Simulation summary

Compound; Symmetry; Method; Absorption of a small sphere in water (400 to 700 nm) [μm²/μm³]; Absorption of a small sphere in water (700 to 1350 nm) [μm²/μm³]
Zr2Co2Ir2ZnIn; P-4m2; r2SCAN; 11; 5.9
monoclinic Pd6Ba2SbTe; #12; r2SCAN; 19; 6.6
orthorhombic AgPt3Ca4; #25; r2SCAN; 19; 5.7
hexagonal IrFe3Y2; #194; r2SCAN; 15; 4.5